Calculated properties

SrScZrPt2 (I-4m2); r2SCAN meta-GGA (remark: metallic, and in good metals electrons carry most of the heat); bulk over shear modulus 3.43; longitudinal sound speed 3.91 km/s; transverse sound speed 1.79 km/s; mean sound speed 2.02 km/s; Debye temperature 210 K; minimum lattice thermal conductivity 0.51 W/(m K)
AgAs15 (P-1); r2SCAN+rVV10; mean electron effective mass 0.48 electron masses